Computed values

1. trigonal Li₃HF₂ in P3m1, trigonal: r2SCAN shifted to the HSE06 gap index of refraction at 589 nm for light polarized perpendicular to the c-axis 1.47, refractive index n in the crystallographic c direction at λ = 589 nm 1.44
2. monoclinic U₂Cs₃Ge₂O₁₁ in P2₁/c, monoclinic: r2SCAN+U shifted to the HSE06 gap refractive index at 589 nm for light polarized at 7° to a 1.79, refractive index along the b axis at 589 nm 1.79, refractive index n for 589 nm light polarised almost normal to the a–b plane 1.83
3. tetragonal Zn₂PbCaF₈ in I-4, tetragonal: r2SCAN shifted to the HSE06 gap index of refraction at 589 nm for light polarized perpendicular to the c-axis 1.61, refractive index n in the crystallographic c direction at λ = 589 nm 1.60
4. monoclinic C₃H₇O₅P in P2₁/c, monoclinic: r2SCAN+rVV10 shifted to the HSE06 gap index of refraction at 589 nm for light polarized 10° from the c-axis 1.55, refractive index along the b axis at 589 nm 1.56, refractive index at 589 nm for light polarized at 24° to a 1.62